PBEsol predicts that the band of the bend of CH bonded to two C and Hf (mixed with the C-C stretch of CH bonded to two C and Hf; the 4th highest in wavenumber of 6 such; 4 modes per cell) at the reacting site after the step O-H* + HfCp2Cl2 → O-Hf(C5H5)2Cl* + HCl on α-cristobalite SiO2(101) with a single-silanol density of 4.9 nm⁻² (1.6 nm² per periodic cell) (remark: such values missed their lab check in r2SCAN+rVV10; the product may have lower forms) has an intensity-weighted mean harmonic frequency of 1008 1/cm.
TASK gives a normal near-interfacial Si-Si bond (N added) in SiO2-on-Si(001) model 2 (1.9 Å on the silicon side of interface no. 1) (remark: one site in one model; its rebonding leaves an atom further out short of a bond; the same calculation in HSE06 missed its lab check) a trap energy ET − EV for the 0/-1 transition, referenced to the Si valence band of 0.93 eV.
rev-vdW-DF2 gives MoOF4 adsorbed on Mo(110) with an F precoverage of 10.7 nm⁻² (slab cell with a surface area of 1.12 nm²) (remark: this method missed its lab check on clean surfaces; the layer rearranges into a higher form than its reference, and a lower one may exist; an adsorbed state may be short-lived; the layer has a lower arrangement that the search missed) a binding energy to the surface (negative if bound) of -2.38 eV.
HSE06 on r2SCAN geometries predicts that a Zn atom (bonded to 4 O; to 5 O without the defect; 3.47 Å from the defect) at interstitial H (charge -1; as H on metal; nearest metals Ga at 1.6 Å, Ga at 1.9 Å, Zn at 3.1 Å, In at 3.1 Å and Ga at 3.4 Å) in amorphous In-Ga-Zn-O (In:Ga:Zn = 2:1:2) (remark: such values missed their lab check; a learned potential made the glass; usually not the lowest form at this charge; includes a lasting rearrangement of the glass) has a QCC C_Q for Zn-67 of 24.0 MHz.
r2SCAN molecular dynamics gives the recoil ejection of S from the surface of clean Cu(111) + 4.6 S/nm² (0.66 nm² slab at 0 K, outermost S with 3 bonds to substrate Cu, launched at 4.938 eV along the outward normal, single run) a potential energy change at 9.9 fs of 1.08 eV, a potential energy change at 22.65 fs of 2.80 eV, a potential energy change at 41.25 fs of 3.81 eV, a potential energy change at 66.42 fs of 4.32 eV and a potential energy change at 108.89 fs of 4.53 eV.
HSE06 gives an added F atom (bonded to 1 Ga at 1.83 Å and 1 Al at 1.96 Å with an angle of 136°; 0.7 Å into the amorphous Al2O3 from the interface at the Ga face (0001) of Al0.25Ga0.75N) at a Ga dangling bond (backed by three N) with added F (charge 0; 0.2 Å into the Al0.25Ga0.75N from the interface at the Ga face (0001) of Al0.25Ga0.75N) in a stack of Al2O3-covered Al0.25Ga0.75N(0001) (remark: one small model of the interface; the glass has partly ordered) an IAO-derived net atomic charge q(F) in the ground state of -0.48 e.
r2SCAN gives Ru substituted for Mo at the (211) twin boundary of C11b-type MoSi2 (Mo substitutional site, 1.6 Å off the boundary plane, 1 solute/0.85 nm²) (remark: not checked against measurements) a solute segregation energy, referenced to a substitutional site in bulk MoSi2 (negative values favour segregation) of -0.55 eV.
r2SCAN predicts that an O atom (bonded to 3 In and 1 Ga; 3.23 Å from the defect) at an O vacancy (charge 0; the missing O was bonded to 1 In and 2 Zn; nearest metals Zn at 1.7 Å, Zn at 1.8 Å, In at 1.8 Å, In at 3.2 Å and Ga at 3.5 Å) in amorphous In-Ga-Zn-O (In:Ga:Zn = 3:1:2) (remark: not checked against measurements; a learned potential made the glass; with the core hole its sign may differ) has an initial-state chemical shift of the O 1s binding energy from its mean in the defect-free film of 0.80 eV and a change in the atom's initial-state O 1s binding energy on introducing the defect of -0.01 eV.